{"formula": "Sc₂SSeH₂", "sg": "P3̄m1, #164", "xc": "WC", "CBM effective mass [m₀]": 0.28}
{"formula": "Ir₂Si", "sg": "Fm3̄m, #225", "xc": "PBEsol+SOC", "density of states N(E) averaged over approximately E_F ± 0.2 eV [states/eV per atom]": 0.805}
{"formula": "Sc₃RuAg₂", "sg": "P4/mmm, #123", "case": "+2% uniaxial strain along [001]", "xc": "DFT-r2SCAN", "unit-cell edge length a [Å]": 3.267, "lattice parameter c [Å]": 10.57, "density ρ [g cm⁻³]": 6.647, "avg. NN distance r_NN [Å]": 2.867, "shortest bond length from Ag to its first coordination sphere [Å]": 2.964, "longest Ag bond length in the first coordination shell [Å]": 3.714}
{"formula": "Mg₂Hg₂S₂SeTe", "sg": "Cm, #8", "xc": "SG4", "shear modulus (VRH average) [GPa]": 13.29, "Hill Young's modulus E_H [GPa]": 36.47, "maximum phonon frequency at Γ (simulation cell) [cm^-1]": 338.5, "Hg₄S₂SeTe–Mg₄S₂SeTe mixing energy (Cm endmembers as reference) [meV per atom]": 17.42, "ν (Hill average)": 0.372, "longitudinal acoustic velocity (polycrystalline average) [km s⁻¹]": 3.433}
{"formula": "SrAlLaIn", "sg": "P4mm, #99", "xc": "PET-MAD-S 1.6 (machine-learned potential)", "remark": "without LO-TO splitting", "highest Γ-point phonon frequency [cm^-1]": 175}
{"formula": "Li4CuNCl2", "sg": "Immm", "xc": "HISS", "speed of sound (shear waves, polycrystal) [km s⁻¹]": 3.130, "Debye temperature Θ_D from the average sound velocity [K]": 416.0}
{"formula": "zinc titanium nitride", "sg": "I4̄2d, #122", "case": "+1.12% shear strain between [001] and [100]", "xc": "DFT-r2SCAN", "energy relative to the unstrained structure [meV per atom]": 0.411, "τ_shear [GPa]": 0.983}
{"formula": "Y₂SnN", "sg": "R3̄m, #166", "xc": "DFT-HSE06", "density of states N(E) averaged over approximately E_F ± 0.2 eV [states/eV per atom]": 0.222, "average v_F [10⁵ m/s]": 6.913}
{"formula": "Zr₄RhGe", "sg": "I422, #97", "xc": "r2SCAN+SOC", "formation enthalpy [eV/atom]": -0.67}
{"formula": "Sc₄HfZrN₄", "sg": "C2/m, #12", "xc": "TM", "volume per atom [Å3/atom]": 14.0}
{"formula": "HfZrV2Ge2", "sg": "I4mm", "case": "on the lattice of HfZrNb2Ge2", "xc": "r2SCAN+SOC", "density of states N(E) averaged over approximately E_F ± 0.2 eV [states/eV per atom]": 0.549}
{"formula": "Ta₉Sn₂Pb", "sg": "C2/m, #12", "case": "-1.2% biaxial strain in the (100) plane", "xc": "PET-OMAD-S (machine-learned potential)", "energy relative to the unstrained structure [meV per atom]": 3.487, "⟨σ_∥⟩ (tension positive) [GPa]": -2.088}
{"formula": "NaInSeTe", "sg": "R3m, #160", "xc": "SCAN0", "volume per atom [Å3/atom]": 34.1}
{"formula": "CuSnF₆", "sg": "P1̄, #2", "xc": "DFT-r2SCAN", "largest atomic spin magnetic moment [μ_B]": 0.818}
{"formula": "lead metatantalate", "sg": "C2/m, #12", "xc": "DFT-PBEsol", "remark": "doubtful: two programs disagree under PBEsol", "computed E_g [eV]": 2.90}
{"formula": "Ga₅AlSb₆", "sg": "R3, #146", "xc": "DFT-r2SCAN", "volume per atom [Å3/atom]": 28.9}